First-principles data

crystal	symmetry	method	result
LaAg₅	F4̄3m, no. 216	r2SCAN meta-GGA	net magnetic moment 0.00 μB per atom
TiMoS	P4/nmm, no. 129	r²SCAN+D4	plasmonic quality −ε1/ε2 at 633 nm 0.00; reflectance at 633 nm 49 %; share of sunlight that a flat surface absorbs 46 %; transmittance of daylight through a film 10 nm thick 22 %
FeOsP₈	C2, no. 5	r2SCAN meta-GGA	mean electron effective mass 0.44 electron masses
CuZn4PS3	P3m1	HSE06 hybrid DFT	formation energy -0.69 eV per atom